{"compound": "silver(I) carbonate", "space_group": "C2/m", "method": "HSE06@PBE", "computed lowest direct band-gap energy E_dir [eV]": 1.989}
{"compound": "Al3GaN4", "space_group": "Pm-3m", "system": "at 12 GPa", "method": "PET-OMat-S (machine-learned potential)", "remark": "without LO-TO splitting", "top zone-centre optical mode [cm-1]": 707}
{"compound": "Zn3S2Se", "space_group": "P3m1", "system": "+1% biaxial strain in the (0001) plane", "method": "PET-OMat-S (machine-learned potential)", "atomic volume [Å³ per atom]": 21.6}
{"compound": "mercuric sulfide", "space_group": "P6_3mc", "system": "+1.5% biaxial strain in the (0001) plane", "method": "PBE", "computed VBM–CBM gap [eV]": 0.00, "lab value": "unstrained HgS (trigonal): band gap = 2.0 eV (approximate value)"}